Calculated properties

a free-standing (001) film of 6 cation layers cut from monoclinic (P21/c) ZrO2, with 3 H2O taken up on each face per 27 Å² cell by r2SCAN+rVV10 (remark: not checked against measurements; some molecules are loosely bound and turn easily; sensitive to the arrangement of H) => ⟨dM–O⟩ for μ_3-O at the lower-E_vac surface 2.09 Å, average Bader charge of 3-fold cation-coordinated oxygen at the lower-vacuum-level surface -1.30 e, mean d(cation–OH) for OH bonded to 1 cation on the face with lower E_vac 2.16 Å, average partial charge (Bader) on OH attached to 1 cation on the face where the vacuum level is lower -0.70 e, average bond length of 2-fold cation-coordinated OH at the termination with the lower vacuum level 2.16 Å, mean QTAIM charge of OH bonded to 2 cations at the surface with the lower vacuum energy level -0.68 e
vacuum-separated HfO₂ (110) slab containing 3 cation planes and constructed from the cubic structure (space group Fm-3m), clean surface, symmetry-constrained by r2SCAN+rVV10 (remark: not checked against measurements; keeps its phase only while its symmetry is held) => mean d(M–O_3c) at the surface 2.18 Å, average Bader charge of 3-fold coordinated surface O -1.33 e
substrate-free Hf₀.₅Zr₀.₅O₂ film 6 cation layers thick, cut parallel to the (001) plane of the monoclinic P21/c crystal, Hf and Zr occupying alternate planes, O adatoms in a peroxide configuration, 2 per side per 27 Å² surface cell by r2SCAN+rVV10 (remark: not checked against measurements) => ⟨dM–O⟩ for μ_3-O at the lower-E_vac surface 2.06 Å, average Bader charge of 3-fold cation-coordinated oxygen at the lower-vacuum-level surface -1.28 e, ⟨dM–O⟩ for μ_4-O at the lower-E_vac surface 2.24 Å, average Bader charge of 4-fold cation-coordinated oxygen at the lower-vacuum-level surface -1.36 e, mean bond length of peroxide O bound to 1 cation (at the face with the lower vacuum level) 2.01 Å, mean Bader charge of peroxide O bound to 1 cation (at the face with the lower vacuum level) -0.52 e
freestanding ZnO thin film with (0001) orientation and 2 cation layers derived from the wurtzite structure (P63mc), bare, faces named by its polarization as cut by r2SCAN+rVV10 (remark: not checked against measurements; the film left that phase as it relaxed, and what it became depends on the search) => mean d(M–O_3c) at the P⁺ surface 1.87 Å, mean Bader charge qB of μ_3-O at the surface on the positive side of the polarization -1.27 e